Simulation summary

| Compound | Symmetry | Case | Functional | Result |
|---|---|---|---|---|
| SmZnSi | P4/nmm, No. 129 | [100] axis strained uniaxially by -3% | SevenNet-0 (machine-learned potential) | E<sub>strain</sub> 2.961 meV atom⁻¹; axial stress under uniaxial loading (tensile positive) -1.558 GPa |
| ScAlN2 | C2/m | - | PET-OMat-S (machine-learned potential) | ΔE<sub>f</sub> -1.51 eV/atom |